Simulation summary

Crystal & Case & Method & Remark & Result \\
\hline
S substituting for Ni at the (111) twin boundary in MnP-type NiSi & substituting on the most compressed Ni site, one solute atom per 1.14 nm² & r2SCAN & not checked against measurements & segregation energy relative to a substitutional site in bulk NiSi (negative = favorable segregation) -0.11 eV \\
Si substituting for Ni at the coincidence interface of Pnma NiSi(010) with two sheets of graphene & one antisite atom per 1.13 nm², matched at 4:21 surface cells, rotated by 12.6°, graphene strained by 2.4% and 1% & r2SCAN+rVV10 & not checked against measurements; an idealized interface, with no sites tried inside the graphene & ΔE$_{seg}$ for the lowest-energy segregation site, bulk NiSi substitutional reference (negative = attractive) -2.47 eV \\